Simulation summary

[revPBE] ordered Sn0.5Si0.5C (space group P3m1, #156): hole mass (harmonic mean over directions) = 0.501 m_e
[PBE] AlNbO4 (space group Cmmm, #65), -1% biaxial strain in the (001) plane: hole mass (harmonic mean over directions) = 1.675 m_e, energy relative to the unstrained cell = 2.920 meV/atom, mean in-plane stress, positive in tension = -4.111 GPa
[PW91] LiScCoH5 (space group P4/nmm) (remark: doubtful: the gap is so narrow that the bands may be inverted): hole mass (harmonic mean over directions) = 0.525 m_e
[LDA] GeHfO4 (space group Cmmm, #65): hole mass (harmonic mean over directions) = 1.744 m_e